Computed values

reaction RuOF4(g) + 3 CH3OH(g) → Ru(s) + 2 CF2O(g) + CO2(g) + 6 H2(g)
functional: RPBE//rev-vdW-DF2
remark: this method missed its lab check, putting depositions too far uphill
electronic energy of reaction: -0.45 eV
free energy change of the reaction at 200 °C, 1 bar of each gas: -4.24 eV
free energy change of the reaction at 300 °C, 1 bar of each gas: -4.79 eV
free energy change of the reaction at 400 °C, 1 bar of each gas: -5.35 eV

molybdenum film growth reaction Mo(PF3)6(g) + 18 H2O(g) → Mo(s) + 9 O2(g) + 6 PH3(g) + 18 HF(g)
functional: r2SCAN+rVV10//rev-vdW-DF2
remark: this method missed its lab check, putting depositions too far uphill
electronic energy of reaction: 57.46 eV
free energy change of the reaction at 200 °C, 1 bar of each gas: 45.23 eV
free energy change of the reaction at 300 °C, 1 bar of each gas: 43.16 eV
free energy change of the reaction at 400 °C, 1 bar of each gas: 41.08 eV